DFT results

With HSEsol, we obtain for a sheet of Hf3S3Se2Te (R3) (2 layers) (remark: doubtful) an ionization energy of 5.91 eV.
Calculations on a free-standing 2D crystal of TlCdF2Br (P4mm, #99) (1 layer) with r2SCAN+rVV10 (remark: doubtful) yield an ionization energy of 2.91 eV.
With DFT (PBEsol), we obtain for the (001) surface plane of PbO2 (lead dioxide) (Pnnm, #58) (8.5 Å film) an ionization energy of 6.53 eV.
Calculations on a thin film exposing the (100) face of BeZn2Te3 (about 8 Å thick ({110} on the underlying cubic axes), with Se for the outermost Te) with r2SCAN meta-GGA yield an ionization energy of 5.66 eV.
Calculations on the (11-20) surface of CaZnSi (P63/mmc) (4.2 Å film) with r2SCAN+rVV10 yield an ionization energy of 3.35 eV.
With HISS, we obtain for the (100) surface of Cs3VO2S2 (Imm2) (6.5 Å film) an ionization energy of 4.80 eV.
With DFT (PBEsol), we obtain for the (11-20) surface plane of CdInPS (R3m, #160) (8.3 Å film) an ionization energy of 5.62 eV.
Calculations on the (11-20) surface plane of SrTe (strontium telluride) (P63/mmc, #194) (11.5 Å film) with vdW-DF2 yield an ionization energy of 4.47 eV.
Calculations on a free-standing 2D crystal of ScAgP2Se6 (P-31c, #163) (3 layers) with HISS (remark: doubtful: the cell may not be fully relaxed) yield an ionization energy of 6.70 eV.
Calculations on the (111) surface plane of Rb2PdI6 (rubidium hexaiodopalladate) (Fm-3m, #225) (6.4 Å film) with LAK yield an ionization energy of 5.80 eV.
Calculations on the (100) surface plane of PbSn4S5 (I4, #79) (9.1 Å film) with r2SCAN meta-GGA yield an ionization energy of 4.79 eV.
Calculations on the (100) surface plane of RbAgHgTe2 (C2/m, #12) (20.6 Å film) with DFT-LDA yield an ionization energy of 4.07 eV.
With HSE06 hybrid DFT, we obtain for the (100) surface of AgInS2 (Pmn21) (6.2 Å film) an ionization energy of 6.35 eV.
With DFT-LDA, we obtain for the (110) surface plane of Pb4SnTe5 (I4/mmm, #139) (9.6 Å film) an ionization energy of 4.70 eV.
With HSE06 hybrid DFT, we obtain for the (010) surface plane of Sc2BiSbO8 (Cmmm, #65) (10.4 Å film) an ionization energy of 8.41 eV.
Calculations on a free-standing 2D crystal of GeRhTe3 (R-3, #148) (2 layers) with r2SCAN+D3(BJ) yield an ionization energy of 5.10 eV.